Computed values

With r2SCAN + T-matrix and Boltzmann transport, we obtain for Nb on Si's site in 4H-SiC in P63mc (4H polytype, quasi-cubic (k) Si site, charge +1, no free-carrier scattering, 1e20 defects/cm³, averaged over directions) (remark: this method missed its lab check on dopants that give free carriers; the defect's scattering is probably a little low) a lattice thermal conductivity at 200 K of 272 W/(m K), a lattice thermal conductivity at 400 K of 128 W/(m K) and a lattice thermal conductivity at 600 K of 88.2 W/(m K).

With PBEsol (partly with r2SCAN force constants) + T-matrix and Boltzmann transport, we obtain for a substitutional Mn impurity in silicon (charge state 0, 3 unpaired spins, defect concentration 1e20 cm⁻³) (remark: the same calculation in r2SCAN missed its lab check; leaves out scattering by the defect's spin or reorientation; rough, as its electronic state depends on the k-points; rough, as an atom is too loosely held to be harmonic) a lattice thermal conductivity at 200 K of 31.4 W/(m K), a lattice thermal conductivity at 400 K of 24.0 W/(m K) and a lattice thermal conductivity at 600 K of 18.9 W/(m K).

Calculations on interstitial Zn in aluminum nitride (charge state 0, defect concentration 1×10²⁰ cm⁻³, orientational average) with HSE06 (partly with r2SCAN force constants) + T-matrix and Boltzmann transport (remark: the same calculation in r2SCAN missed its lab check) yield a lattice thermal conductivity at 200 K of 155 W/(m K), a lattice thermal conductivity at 400 K of 91.0 W/(m K) and a lattice thermal conductivity at 600 K of 68.0 W/(m K).

Calculations on interstitial Al in β-silicon nitride in P6_3/m (defect charge +3, conc. 1E20 cm-3, w/o free-carrier scattering, directional avg.) with HSE06 (partly with r2SCAN force constants) + T-matrix and Boltzmann transport (remark: the same calculation in r2SCAN missed its lab check on dopants that give free carriers; the defect's scattering is probably a little low; this method makes the pure crystal's conductivity far too high) yield a lattice thermal conductivity at 200 K of 168 W/(m K), a lattice thermal conductivity at 400 K of 87.0 W/(m K) and a lattice thermal conductivity at 600 K of 59.3 W/(m K).

Calculations on an As atom occupying a Ga lattice site in gallium nitride (charge state 0, defect concentration 1×10²⁰ cm⁻³, orientational average) with HSE06 (partly with r2SCAN force constants) + T-matrix and Boltzmann transport (remark: the same calculation in r2SCAN missed its lab check) yield a lattice thermal conductivity at 200 K of 174 W/(m K), a lattice thermal conductivity at 400 K of 91.5 W/(m K) and a lattice thermal conductivity at 600 K of 65.2 W/(m K).

With PBEsol (partly with r2SCAN force constants) + T-matrix and Boltzmann transport, we obtain for a vacancy on In's site in bixbyite In2O3 in Ia-3 (S6-symmetric In site, charge -3, no free-carrier scattering, 1e20 defects/cm³) (remark: the same calculation in r2SCAN missed its lab check on dopants that give free carriers; the defect's scattering is probably a little low; a lower structure may have been missed; this charge state may not be the stable one) a lattice thermal conductivity at 200 K of 12.5 W/(m K), a lattice thermal conductivity at 400 K of 6.93 W/(m K) and a lattice thermal conductivity at 600 K of 5.04 W/(m K).

With HSE06 (partly with r2SCAN force constants) + T-matrix and Boltzmann transport, we obtain for interstitial Li in cubic BAs in F-43m (charge +1, no free-carrier scattering, 1e20 defects/cm³) (remark: the same calculation in r2SCAN missed its lab check on dopants that give free carriers) a lattice thermal conductivity at 200 K of 463 W/(m K), a lattice thermal conductivity at 400 K of 288 W/(m K) and a lattice thermal conductivity at 600 K of 216 W/(m K).

Calculations on P on Zn's site in ZnInGaO4 in R3m (ordered model, charge +3, no free-carrier scattering, 1e20 defects/cm³, averaged over directions) with PBEsol (partly with r2SCAN force constants) + T-matrix and Boltzmann transport (remark: the same calculation in r2SCAN missed its lab check on dopants that give free carriers; the defect's scattering is probably a little low; the real, disordered material conducts heat much less well) yield a lattice thermal conductivity at 200 K of 24.6 W/(m K), a lattice thermal conductivity at 400 K of 12.2 W/(m K) and a lattice thermal conductivity at 600 K of 8.21 W/(m K).

Calculations on a Cd atom occupying an Al lattice site in corundum (alumina) (defect charge -1, conc. 1E20 cm-3, w/o free-carrier scattering, directional avg.) with HSE06 (partly with r2SCAN force constants) + T-matrix and Boltzmann transport (remark: the same calculation in r2SCAN missed its lab check on dopants that give free carriers; the defect's scattering is probably a little low; may not be converged in the phonon mesh) yield a lattice thermal conductivity at 200 K of 42.5 W/(m K), a lattice thermal conductivity at 400 K of 20.1 W/(m K) and a lattice thermal conductivity at 600 K of 13.8 W/(m K).

With HSE06 (partly with r2SCAN force constants) + T-matrix and Boltzmann transport, we obtain for interstitial F in c-boron nitride (-1 charge state, 1 × 10²⁰ defects per cm³, excluding phonon scattering by free carriers) (remark: the same calculation in r2SCAN missed its lab check on dopants that give free carriers; the defect's scattering is probably a little low) a lattice thermal conductivity at 200 K of 715 W/(m K), a lattice thermal conductivity at 400 K of 302 W/(m K) and a lattice thermal conductivity at 600 K of 244 W/(m K).

Calculations on interstitial H in zincblende GeSi in F-43m (ordered host, 1×10²⁰ defects per cm³ in charge state -1, excluding free-carrier scattering) with HSE06 (partly with r2SCAN force constants) + T-matrix and Boltzmann transport (remark: the same calculation in r2SCAN missed its lab check on dopants that give free carriers; from a small supercell, whose images affect the defect strongly; the real, disordered material conducts heat much less well) yield a lattice thermal conductivity at 200 K of 122 W/(m K), a lattice thermal conductivity at 400 K of 66.8 W/(m K) and a lattice thermal conductivity at 600 K of 47.4 W/(m K).

With r2SCAN + T-matrix and Boltzmann transport, we obtain for a Li atom occupying a Ga lattice site in monoclinic gallium oxide (1 × 10²⁰ defects per cm³ on tetrahedral gallium sites, each of charge -2, excluding scattering by free electrons and holes, mean over crystal directions) (remark: this method missed its lab check on dopants that give free carriers; the defect's scattering is probably a little low; the change in the bonds probably reaches beyond the atoms calculated) a lattice thermal conductivity at 200 K of 26.0 W/(m K), a lattice thermal conductivity at 400 K of 12.2 W/(m K) and a lattice thermal conductivity at 600 K of 8.10 W/(m K).